Simulation summary

compound, space group, system, theory, remark, result
Y2AlGe2Si, Pnma, -, r2SCAN with the coupling to phonons, -, "electronic heat capacity coefficient calculated with r2SCAN, after any correction for spin-orbit interaction 8.75 mJ/(mol K²)"
CuSiON, Pmc21, -, hybrid DFT (HSE06), -, theoretical Eg 2.24 eV
La2ZnO4, P42/ncm, "temperature: 900, bands: hse06, carriers: electrons, doping: 19", r2SCAN's bands fitted to HSE06's (with spin-orbit coupling), -, input bandgap (HSE06+SOC) 3.09 eV
Sc3InS6, C2/c, "temperature: 900, bands: hse06, carriers: holes, doping: 19", r2SCAN's bands fitted to HSE06's (with spin-orbit coupling), -, input bandgap (HSE06+SOC) 2.19 eV
Hf7ZrO16, I-4m2, -, hybrid DFT (HSE06), -, theoretical Eg^SOC 6.23 eV
B2 FeCo, -, -, DFT (r2SCAN), -, elastic shear modulus 117 GPa; Young's modulus 293 GPa
LaY3Sc4O12, Pm, -, hybrid DFT (HSE06), -, theoretical min. direct gap 6.19 eV; theoretical Eg^SOC 6.18 eV; density 5.17 g cm⁻³; decomposition energy ΔEd (compound minus competing phases) 31 meV per atom
YMnFeO5, Pbam, temperature: 300, Boltzmann equation in the hybrid HSE06, without scattering by spins, "average lattice thermal conductivity at 300 K from the Boltzmann transport equation (HSE06) 8.71 W m-1 K-1; min. principal κL (300 K, BTE, HSE06) 6.12 W m-1 K-1; ratio of κL along the most conductive direction to that along the least conductive at 300 K (Boltzmann transport, HSE06) 1.73"
Hf4PdC3, R-3m, -, DFT (r2SCAN), -, E_f -0.96 eV/atom
SiBr2Cl, C2/m, -, hybrid DFT (HSE06), -, theoretical min. direct gap 5.52 eV; density 2.20 g cm⁻³; decomposition energy ΔEd (compound minus competing phases) 9 meV per atom
Ca2TaMoO6, P21/c, -, "an independent-particle absorption spectrum (r2SCAN, shifted to HSE06's gap)", -, theoretical offset of the absorption edge above Eg 0.61 eV; birefringence at a wavelength of 589 nm 0.057; RI at 589 nm 2.42
Ag2InBSe4, I-4, -, hybrid DFT (HSE06), -, magnetization M 0.00 μB/atom